Calculated properties

the gas-phase protolysis Rh(NH2)F5 + NH3 → Rh(NH2)2F4 + HF was studied in ωB97M-V//ωB97X-D3(BJ), where its Eckart tunneling factor at the highest transition state at 100 °C, quartet path equals 1, its Eckart tunneling factor at the highest transition state at 200 °C, quartet path equals 1, its Eckart tunneling factor at the highest transition state at 300 °C, quartet path equals 1 and its Eckart tunneling factor at the highest transition state at 400 °C, quartet path equals 1.
the gas-phase reaction Rh(hfac)(CO)2 + Si2H6 → Rh(SiH3)2(hfac)(CO)2 (hfac: hexafluoroacetylacetonate) was studied in ωB97M-V//ωB97X-D3(BJ), where its κ_Eck at 100 °C for the highest-lying TS equals 1, its κ_Eck at 200 °C for the highest-lying TS equals 1, its κ_Eck at 300 °C for the highest-lying TS equals 1 and its κ_Eck at 400 °C for the highest-lying TS equals 1.
the gas-phase ligand exchange WH2Cp2 + SiH2I2 → WHCp2I + SiH3I was studied in ωB97M-V//ωB97X-D3(BJ), where its κ_Eck at 100 °C for the highest-lying TS equals 1, its κ_Eck at 200 °C for the highest-lying TS equals 1, its κ_Eck at 300 °C for the highest-lying TS equals 1 and its κ_Eck at 400 °C for the highest-lying TS equals 1.
Within ωB97M-V//ωB97X-D3(BJ), the gas-phase reaction Hf(MeCp)2(CH3)2 + Si(OH)2(OSiH3)2 → Hf(OSi(OH)(OSiH3)2)(MeCp)2(CH3) + CH4 (second reactant: a molecular model of a geminal silanol; surface modeled: silica) is found to have a κ_Eck at 100 °C for the highest-lying TS of 1, a κ_Eck at 200 °C for the highest-lying TS of 1, a κ_Eck at 300 °C for the highest-lying TS of 1 and a κ_Eck at 400 °C for the highest-lying TS of 1.
Within ωB97M-V//ωB97X-D3(BJ), the gas-phase ligand-exchange reaction ZrF4 + BCl3 → ZrClF3 + BCl2F is found to have a κ_Eck at 100 °C for the highest-lying TS of 1, a κ_Eck at 200 °C for the highest-lying TS of 1, a κ_Eck at 300 °C for the highest-lying TS of 1 and a κ_Eck at 400 °C for the highest-lying TS of 1.
Within ωB97M-V//ωB97X-D3(BJ), the gas-phase protolysis MoCp2Cl2 + HCl → MoCpCl3 + CpH is found to have an Eckart-barrier tunnelling transmission coefficient at 100 °C for the highest saddle point along the triplet reaction path of 1, an Eckart-barrier tunnelling transmission coefficient at 200 °C for the highest saddle point along the triplet reaction path of 1, an Eckart-barrier tunnelling transmission coefficient at 300 °C for the highest saddle point along the triplet reaction path of 1 and an Eckart-barrier tunnelling transmission coefficient at 400 °C for the highest saddle point along the triplet reaction path of 1.
Within ωB97M-V//ωB97X-D3(BJ), the gas-phase ligand-exchange reaction TaHI4 + AlH3 → TaH2I3 + AlH2I is found to have a κ_Eck at 100 °C for the highest-lying TS of 1, a κ_Eck at 200 °C for the highest-lying TS of 1, a κ_Eck at 300 °C for the highest-lying TS of 1 and a κ_Eck at 400 °C for the highest-lying TS of 1.
Within ωB97M-V//ωB97X-D3(BJ), the gas-phase conversion of PtCl2(CO)2 to Pt(CH3CH2O)Cl(CO)2 via protonolysis by CH3CH2OH with release of HCl is found to have a κ_Eck at 100 °C for the highest-lying TS of 1, a κ_Eck at 200 °C for the highest-lying TS of 1, a κ_Eck at 300 °C for the highest-lying TS of 1 and a κ_Eck at 400 °C for the highest-lying TS of 1.